Computed values

- Au3Bi2Sb (space group Cmcm): r²SCAN+rVV10 E$_{form}$ 0.00 eV/atom
- CuC$_4$N$_{10}$H$_{10}$Cl$_2$ (space group P$\bar{1}$): r²SCAN+rVV10 effective mass of electrons at an angle of 14° to [1$\bar{1}$1] 14 m₀, effective mass of electrons at an angle of 8° to [1$\bar{1}$$\bar{1}$] 20 m₀